boron at the Σ5 (210)[001] symmetric tilt grain boundary in fcc gold, Γ = 1/0.76 atoms/nm² by r2SCAN (remark: this method missed its lab check) → segregation energy at the most stable site, relative to an interstitial site in bulk Au (negative = favorable segregation) -0.71 eV